DFT results

We ran DFT-r2SCAN on a neutral Ir vacancy (VIr) (4-fold site) in ScIr6Si4 [#187] (33-atom cell, from the pure elements) and found that its formation energy is 1.6 eV.